Calculated properties

Ni3Si (Pm-3m), substitutional Cr on the Ni site (CrNi), 1 in 24 by r2SCAN meta-GGA -> lattice parameter a 3.478 Å, average bond length at the dopant site (12 nearest neighbors) 2.488 Å, ΔV_atom/V_atom 1.213 %
Ba2RhNi2 (R-3m) by PBEsol+SOC -> calculated band gap E_g 0.0 eV
(100)-oriented BaZrIr surface (P4/nmm), 14.0 Å film by HSE06 hybrid DFT -> electronic density of states near the Fermi level (within about 0.2 eV) 0.808 states/eV per atom
CrCo4Ga3 (P4/mmm), neutral missing Co atom (VCo) (8-fold site), 32-atom cell by DFT (PBEsol) -> electronic density of states near the Fermi level (within about 0.4 eV) 0.726 states/eV per atom, spin polarization near E_F 40.02 %, net spin magnetic moment per cell 13.8 Bohr magnetons, highest spin magnetic moment among all atomic sites 1.422 Bohr magnetons
GaAl3P2As2 (P3m1), neutral missing Al atom (VAl) (next to 1 As and 3 P), 32-atom cell by DFT (PBEsol) (remark: doubtful) -> net spin magnetic moment per cell 0.459 Bohr magnetons, highest spin magnetic moment among all atomic sites 0.061 Bohr magnetons
Zn3Ga5 (R-3m) by HSE06 hybrid DFT (remark: doubtful) -> electronic density of states near the Fermi level (within about 0.4 eV) 0.266 states/eV per atom
Pt2In3 (P-3m1), substitutional Zr on the In site (ZrIn) (6-fold site), 1 in 18 by DFT (PBEsol) (remark: doubtful) -> energy of substitution -0.7 eV
(0001)-oriented Sc4HfAl2 surface (R-3m), 21.8 Å film by r²SCAN+SOC -> work function φ 2.9 eV
In7SnAs5Sb (P1), close pair by DFT (PBEsol) (remark: doubtful) -> energy change ΔE on forming the pair from isolated defects -0.154 eV
MgGeP2 (I-42d), substitutional Au on the Ge site (AuGe), 1 in 8 by TM (remark: doubtful: it includes the strain energy of another functional's geometry) -> energy of substitution 2.7 eV
(100)-oriented CaRuAsF surface (P4/nmm), 6.0 Å film by rev-vdW-DF2 (remark: doubtful: it includes the strain energy of another functional's geometry) -> surface formation energy 1.4 J m-2
AgZnInTe3 (Cm) by DFT (PBEsol) -> lowest Γ-point phonon frequency excluding acoustic modes (imaginary reported as negative) 30.38 cm-1
LaInO3 (P63/mmc), Ba substituting for La, 1 in 6 by r2SCAN meta-GGA -> calculated max. energy gap near E_F 2.648 eV, calculated gap between the highest occupied and lowest unoccupied levels 0.000 eV
Cs2TiBr5I (I4mm), neutral missing Cs atom (VCs), 36-atom cell, from the pure elements by GAM -> formation enthalpy 4.1 eV
LaAu6 (C2/c) by HSE06 hybrid DFT -> calculated band gap E_g 0.0 eV
Co2P2O7 (P21/c), (010) surface, 9.7 Å film by HSE06 hybrid DFT (remark: not the ground state) -> ⟨d_NN⟩ 1.607 Å, film thickness t from the outermost nuclear positions 8.944 Å, closest atom–atom distance 1.507 Å